Simulation summary

| compound | system | functional | remark | IR band intensity per simulation cell (electric field along the surface normal) [km/mol] |
|---|---|---|---|---|
| α-cristobalite SiO2(101) with 4.9 single silanols per nm² | band of the Si-O stretch of O bonded to Si and Zn (one mode per cell) at the reacting site after the step Zn-O-H* + HfCl4 → Zn-O-HfCl3* + HCl (earlier: ZnMe2 binds at O-H and loses Me as CH4, then H2O replaces the grafted group's Me with OH, releasing CH4), 1.6 nm² cell | rev-vdW-DF2 | not checked against measurements; the product may have lower forms | 140 |
| bare Ru(0001) | band of the bend of CH bonded to two C and Ru (mixed with the skeletal bend at Ru bonded to 10 C; skeletal bend at CH bonded to two C and two Ru; the 6th highest in wavenumber of 6 such; one mode per cell) at the reacting site after the step RuCp2 → C10H9Ru* + H* (RuCp2 dissociates at a C-H bond of a ring), 1.0 nm² cell | rev-vdW-DF2 | not checked against measurements; the product may have lower forms | 0.0 |